Calculated properties

With r2SCAN molecular dynamics, we obtain for the recoil ejection of NH2 from the surface of H/TiN(100) at a coverage of 5.6 atoms/nm² on the initially bare surface (single trajectory, recoil energy 4.055 eV, whole NH₂ group kicked along the outward surface normal, 2 N–Ti bonds to the surface, group's N atom 0.71 Å below the topmost atom, 0.71 nm² cell, 0 K) a maximum attractive force on the departing NH₂ of 2.74 eV/Å, a vertical displacement of NH₂ at maximum force of 0.79 Å, an ejection angle from the surface normal as the NH₂ clears the surface of 20 °, a lateral kinetic energy of NH₂ as it clears the surface of 0.04 eV, a rotation-vibration kinetic energy of the NH₂ fragment as it breaks free of the surface of 0.02 eV and a slab kinetic energy as NH₂ clears the surface of 0.30 eV.